First-principles data

At the EAM (force field) level, Mo2Fe (Fmmm) (+1% uniaxial strain along [001]) shows a volume per atom of 14 Å^3/atom.
According to PET-OMat-S (machine-learned potential), In1 Na3 (I4/mmm, No. 139) has a volume per atom of 30 Å^3/atom.
At the LDA level, Cu1 Pt1 Sn2 (P-3m1, No. 164) ((0001) plane strained biaxially by +2%) shows a volume per atom of 19 Å^3/atom.
According to LDA, double perovskite Sr2MgWO6 (I4/m, No. 87) ((001) plane strained biaxially by +2%) has a volume per atom of 12 Å^3/atom.
At the AM05 level, Li1 Mn2 S4 (Fd-3m, No. 227) ([110] axis strained uniaxially by -2.25%) shows a volume per atom of 16 Å^3/atom.
According to PET-OMat-S (machine-learned potential), Pb1 Se1 Sn1 Te1 (R3m, No. 160) ((0001) plane strained biaxially by -2.4%) has a volume per atom of 31 Å^3/atom.
According to PBE, LaFe2P2 (I4/mmm) has a volume per atom of 16 Å^3/atom.
At the PBE level, Bi1 K1 O6 Ti2 (Fm-3m, No. 225) (under 2 GPa pressure) shows a volume per atom of 12 Å^3/atom.